* K2Pd3Te4 [Fmmm]: MACE-MPA-0 (machine-learned potential) (remark: without LO-TO splitting) maximum zone-center phonon frequency (no LO-TO splitting) 181 1/cm
* tetragonal Fe₄Co₂PdNi [#99], Ru on the Co site (13-fold site), 12.5% Ru: DFT (PBEsol) lattice parameter a 2.674 Å, c lattice constant 13.01 Å, average distance from the impurity site to the 13 nearest atoms 2.585 Å, volume change per atom 0.918 %
* rhombohedral Ti₂WNb₂C₅ [#160], neutral C monovacancy (next to 3 Nb and 3 Ti), 40-atom cell, from the pure elements: MACE-MPA-0 (machine-learned potential) E_f 0.44 eV
* TaRh3, (0001) film, about 11 Å thick, with Cu for the outermost Rh: HSE12s mean density of states in a window of roughly ±0.2 eV centred on E_F 0.412 states/eV per atom